Formula; Space group; Case; Theory; Result
Na2B3C3; P63/mcm; -; r²SCAN; formation energy -0.1 eV atom⁻¹
NaSi2N3; Cmc21; gap: HSE06, wavelength: 589, thickness: 500; r²SCAN+rVV10; calculated E_P at the smallest direct gap 0.09 eV